When ZrFeIr (space group Imma) is calculated with r²SCAN, the theoretical density is 11.83 g/cm³, the formation energy ΔE$_{cp}$ relative to the most competing phases is 22 meV/atom, the cohesive energy E$_{c}$ is 6.45 eV atom⁻¹ and the N(E$_{F}$) is 0.54 per eV per atom. When CoMn(PO$_{4}$)$_{2}$ (space group P2$_{1}$/m) is calculated with r2SCAN+U, the theoretical density is 3.77 g/cm³ and the formation energy ΔE$_{cp}$ relative to the most competing phases is 33 meV/atom. When Sc$_{2}$WO$_{6}$ (space group P4$_{2}$/mnm) is calculated with r²SCAN, the theoretical density is 5.82 g/cm³, the formation energy ΔE$_{cp}$ relative to the most competing phases is 9 meV/atom and the cohesive energy E$_{c}$ is 6.87 eV atom⁻¹. We ran r²SCAN on NiCuSb$_{2}$ (space group P$\bar{3}$m1) and found that its theoretical density is 8.31 g/cm³, its formation energy ΔE$_{cp}$ relative to the most competing phases is 15 meV/atom, its cohesive energy E$_{c}$ is 3.52 eV atom⁻¹ and its N(E$_{F}$) is 0.35 per eV per atom. When LaY$_{2}$Ir (space group Pnma) is calculated with r²SCAN, the theoretical density is 7.35 g/cm³, the formation energy ΔE$_{cp}$ relative to the most competing phases is 13 meV/atom, the cohesive energy E$_{c}$ is 5.40 eV atom⁻¹ and the N(E$_{F}$) is 0.81 per eV per atom. When Mn$_{3}$Fe (space group Immm) is calculated with r²SCAN, the theoretical density is 7.28 g/cm³, the formation energy ΔE$_{cp}$ relative to the most competing phases is 47 meV/atom, the cohesive energy E$_{c}$ is 3.54 eV atom⁻¹ and the N(E$_{F}$) is 0.76 per eV per atom. When Pd8Si (space group I4/mmm) is calculated with r²SCAN, the theoretical density is 11.16 g/cm³, the formation energy ΔE$_{cp}$ relative to the most competing phases is 83 meV/atom, the cohesive energy E$_{c}$ is 4.36 eV atom⁻¹ and the N(E$_{F}$) is 1.11 per eV per atom. When InGa$_{3}$Se$_{4}$ (space group P6$_{3}$mc) is calculated with r²SCAN, the theoretical density is 4.93 g/cm³, the formation energy ΔE$_{cp}$ relative to the most competing phases is 20 meV/atom and the cohesive energy E$_{c}$ is 3.30 eV atom⁻¹. We ran r2SCAN+rVV10 on Zr$_{3}$Bi$_{2}$Te (space group P6$_{3}$/mmc) and found that its theoretical density is 8.68 g/cm³, its formation energy ΔE$_{cp}$ relative to the most competing phases is 125 meV/atom, its cohesive energy E$_{c}$ is 4.83 eV atom⁻¹ and its N(E$_{F}$) is 0.69 per eV per atom. We ran r²SCAN on K$_{2}$ZrSi$_{2}$O$_{7}$ (space group P2$_{1}$/c) and found that its theoretical density is 3.32 g/cm³, its formation energy ΔE$_{cp}$ relative to the most competing phases is -15 meV/atom and its cohesive energy E$_{c}$ is 6.10 eV atom⁻¹. Experiment gives it a density of 3.28 g/cm³ (monoclinic, single crystal, X-ray density, X-ray diffraction). When orthorhombic dicalcium silicide is calculated with r²SCAN, the theoretical density is 2.18 g/cm³, the formation energy ΔE$_{cp}$ relative to the most competing phases is -43 meV/atom and the cohesive energy E$_{c}$ is 3.49 eV atom⁻¹. When Ca2Si (Pnma) is measured, the density is 2.12 g/cm³ (X-ray). When SrLaAl$_{3}$O$_{7}$ (space group Cmm2) is calculated with r²SCAN, the theoretical density is 4.27 g/cm³, the formation energy ΔE$_{cp}$ relative to the most competing phases is 2 meV/atom and the cohesive energy E$_{c}$ is 6.48 eV atom⁻¹. We ran r²SCAN on HfZr$_{3}$C$_{4}$ (space group Pm$\bar{3}$m) and found that its theoretical density is 8.03 g/cm³, its formation energy ΔE$_{cp}$ relative to the most competing phases is 4 meV/atom, its cohesive energy E$_{c}$ is 7.76 eV atom⁻¹ and its N(E$_{F}$) is 0.12 per eV per atom. When TiVI$_{6}$ (space group R3) is calculated with r²SCAN, the theoretical density is 4.77 g/cm³, the formation energy ΔE$_{cp}$ relative to the most competing phases is 14 meV/atom and the cohesive energy E$_{c}$ is 2.98 eV atom⁻¹. We ran r²SCAN on Zr$_{4}$ON$_{4}$ (space group C2/m) and found that its theoretical density is 6.09 g/cm³, its cohesive energy E$_{c}$ is 7.00 eV atom⁻¹ and its N(E$_{F}$) is 0.284 per eV per atom. We ran r2SCAN+rVV10 on NiIn36Te17Se18 (space group P3m1) and found that its theoretical density is 5.62 g/cm³, its formation energy ΔE$_{cp}$ relative to the most competing phases is 53 meV/atom and its cohesive energy E$_{c}$ is 3.15 eV atom⁻¹. We ran r²SCAN on Tb$_{3}$GeSe$_{2}$ (space group Immm) and found that its theoretical density is 7.92 g/cm³, its formation energy ΔE$_{cp}$ relative to the most competing phases is -24 meV/atom and its N(E$_{F}$) is 0.27 per eV per atom. We ran r²SCAN on Ca$_{2}$Al$_{3}$Ge (space group Cm) and found that its theoretical density is 2.94 g/cm³, its formation energy ΔE$_{cp}$ relative to the most competing phases is 79 meV/atom, its cohesive energy E$_{c}$ is 3.52 eV atom⁻¹ and its N(E$_{F}$) is 0.40 per eV per atom. When Hf2Ti3Ge4 (space group Pnma) is calculated with r2SCAN+rVV10, the theoretical density is 8.78 g/cm³, the formation energy ΔE$_{cp}$ relative to the most competing phases is -63 meV/atom, the cohesive energy E$_{c}$ is 5.78 eV atom⁻¹ and the N(E$_{F}$) is 0.50 per eV per atom. We ran r2SCAN+rVV10 on K$_{2}$Ag$_{2}$SnTe$_{4}$ (space group Fmm2) and found that its theoretical density is 5.39 g/cm³, its formation energy ΔE$_{cp}$ relative to the most competing phases is 1 meV/atom and its cohesive energy E$_{c}$ is 3.00 eV atom⁻¹. Experiment gives K2Ag2SnTe4 (tetragonal) a density of 5.417 g/cm³ (single crystal, calculated from X-ray cell). When rhombohedral boron carbide is calculated with r²SCAN, the theoretical density is 2.49 g/cm³, the formation energy ΔE$_{cp}$ relative to the most competing phases is 78 meV/atom and the cohesive energy E$_{c}$ is 6.52 eV atom⁻¹. Measurements on it find a density of 2.5 g/cm³ (bulk ceramic) and a cohesive energy of 3020 kJ/mol. We ran r2SCAN+D4 on WO2F2 (space group Pmc21) and found that its theoretical density is 4.36 g/cm³ and its formation energy ΔE$_{cp}$ relative to the most competing phases is 46 meV/atom. We ran r²SCAN on Gd$_{2}$Ni$_{7}$ (space group R$\bar{3}$m) and found that its theoretical density is 9.59 g/cm³, its formation energy ΔE$_{cp}$ relative to the most competing phases is -2 meV/atom, its cohesive energy E$_{c}$ is 4.82 eV atom⁻¹ and its N(E$_{F}$) is 0.78 per eV per atom. When Fe2Ga3 (space group P-3m1) is calculated with PBEsol, the theoretical density is 7.58 g/cm³, the formation energy ΔE$_{cp}$ relative to the most competing phases is 59 meV/atom and the N(E$_{F}$) is 0.46 per eV per atom. When TaBe$_{2}$ (space group Fd$\bar{3}$m) is calculated with r²SCAN, the theoretical density is 9.59 g/cm³, the cohesive energy E$_{c}$ is 5.40 eV atom⁻¹ and the N(E$_{F}$) is 0.412 per eV per atom. When it is measured, the density is 8.95 g/cm³. We ran r2SCAN+U on copper metavanadate (CuV$_{2}$O$_{6}$) (space group P$\bar{1}$) and found that its theoretical density is 3.93 g/cm³ and its formation energy ΔE$_{cp}$ relative to the most competing phases is -7 meV/atom. We ran r²SCAN on Ba$_{5}$Ga$_{5}$Sb (space group P$\bar{6}$m2) and found that its theoretical density is 5.65 g/cm³, its formation energy ΔE$_{cp}$ relative to the most competing phases is 16 meV/atom, its cohesive energy E$_{c}$ is 3.15 eV atom⁻¹ and its N(E$_{F}$) is 0.23 per eV per atom. When C36 TaCo$_{2}$ is calculated with r²SCAN, the theoretical density is 12.91 g/cm³, the formation energy ΔE$_{cp}$ relative to the most competing phases is 47 meV/atom, the cohesive energy E$_{c}$ is 5.86 eV atom⁻¹ and the N(E$_{F}$) is 1.24 per eV per atom. Experimentally, TaCo2 (α, MgZn2 type, P63/mmc) has a density of 12.73 g/cm³ (X-ray density, X-ray diffraction). When Al$_{2}$SiO$_{5}$ (space group Cmcm) is calculated with r²SCAN, the theoretical density is 3.66 g/cm³, the formation energy ΔE$_{cp}$ relative to the most competing phases is 111 meV/atom and the cohesive energy E$_{c}$ is 6.35 eV atom⁻¹. As measured, Al2SiO5 (andalusite, Pnnm) has a density of 3.144 g/cm³ (298 K). When CaBi$_{2}$O$_{4}$ (space group C2/m) is calculated with r2SCAN+rVV10, the theoretical density is 7.33 g/cm³, the formation energy ΔE$_{cp}$ relative to the most competing phases is 24 meV/atom and the cohesive energy E$_{c}$ is 4.57 eV atom⁻¹. When LuInO$_{3}$ (space group Ibca) is calculated with r²SCAN, the theoretical density is 8.28 g/cm³, the formation energy ΔE$_{cp}$ relative to the most competing phases is 29 meV/atom and the cohesive energy E$_{c}$ is 5.88 eV atom⁻¹. In the lab, LuInO3 (P63cm) shows a density of 8.3 g/cm³. We ran r²SCAN on Ti$_{3}$Al$_{2}$ (space group R$\bar{3}$m) and found that its theoretical density is 3.98 g/cm³, its formation energy ΔE$_{cp}$ relative to the most competing phases is 32 meV/atom, its cohesive energy E$_{c}$ is 4.60 eV atom⁻¹ and its N(E$_{F}$) is 0.51 per eV per atom.